ordered Hf<sub>0.25</sub>Zr<sub>0.75</sub>S<sub>2</sub> in Cm by PET-OMAD-S+D3(BJ) (machine-learned potential) => B<sub>0</sub> 47 GPa
Zr<sub>4</sub>RuRh(110) surface in P4/mmm, 6.9 Å thin film by HSE06 (remark: doubtful) => DOS within ~0.2 eV of E<sub>F</sub> 0.770 states/eV per atom
K2LaO6At in Fm-3m by HSE06 => heat of formation -1.67 eV atom⁻¹
CoSbS in P21/c by OFR2 (remark: doubtful: the average over energy may be far from the value at the Fermi level itself, and can even change the other way) => DOS within ~0.4 eV of E<sub>F</sub> 0.222 states/eV per atom
KNa<sub>2</sub>YCl<sub>6</sub> in R3, Te at the Cl position (site 1 of 2), 1 out of 18 by r2SCAN => substitutional energy 3.48 eV
PuSb in Fm-3m, (001) surface, 12.3 Å film by HSE12 (remark: doubtful: it includes the strain energy of another functional's geometry) => surface energy -0.77 J m⁻²
BaYCuSe<sub>3</sub>(010) surface in P2<sub>1</sub>/m, 6.1 Å thin film by r2SCAN+SOC (remark: doubtful: it includes the strain energy of another functional's geometry) => surface energy 0.78 J m⁻²
ordered In<sub>0.625</sub>Ga<sub>0.375</sub>As in P3m1, neutral Ga antisite on the In site (site 3 of 3), simulation box of 32 atoms by HSE06 => calculated largest E<sub>g</sub> near the Fermi energy 0.459 eV, calculated HOMO-LUMO energy gap ΔE<sub>HL</sub> 0.459 eV
Cs2PtCl2Br2 in Pmm2, neutral Pt-on-Br antisite, 28-atom cell, from the pure elements by r2SCAN+D3(BJ)-ATM => formation enthalpy 5.16 eV
Ag4Au5Cu in P2/m by optB86b-vdW => calculated band-gap energy 0.00 eV
La2PtPd5 in Pbam, neutral La vacancy, 32-atom cell, from the pure elements by LDA (remark: doubtful: it includes the strain energy of another functional's geometry) => formation enthalpy 6.39 eV
SmSeO3Cl in Pnma, (010) surface, 7.1 Å film by PBEsol => surface energy 0.33 J m⁻²
ScHf<sub>2</sub>Zr<sub>4</sub>Ti in P4/mmm, neutral Ti self-interstitial, simulation box of 32 atoms by r2SCAN+SOC => DOS within ~0.4 eV of E<sub>F</sub> 1.383 states/eV per atom
BaAg<sub>2</sub>GeS<sub>4</sub>(001) surface in I222, 15.9 Å thin film by HLE17 => electron affinity (EA) 4.47 eV
Ca<sub>5</sub>Pd<sub>2</sub>(001) surface in C2/c, 7.6 Å thin film by r2SCAN => electron work function 2.87 eV
MoCo3Si5 in P3m1, (11-20) surface, 5.7 Å film by LDA (remark: doubtful: it includes the strain energy of another functional's geometry) => surface energy 2.37 J m⁻²